Simulation summary

| Crystal | System | Functional | Remark | log10 of the W(110)/SiO2 uptake rate ratio at 150 °C | log10 of the W(110)/SiO2 uptake rate ratio at 250 °C | log10 of the W(110)/SiO2 uptake rate ratio at 350 °C |
|---|---|---|---|---|---|---|
| bare tungsten(110) versus amorphous SiO2, OH coverage 4.1 nm⁻² | initial uptake of (cyclopentadienyl)tris(dimethylamido)hafnium after the inhibitor acetylacetone (enol) (100 Pa; a full layer wherever it stays), precursor at 10 Pa | transition-state theory on optB88-vdW//r2SCAN+rVV10 (no better than guessing on published processes) | r2SCAN+rVV10 missed its lab check on sticking probabilities; first steps on ideal surfaces, not a film's selectivity; one patch of a glass that a learned potential made; the slab has a lower form; this approach missed its lab check on selectivity; uptake on W(110) may be too low | -26.9 | -23.9 | -21.8 |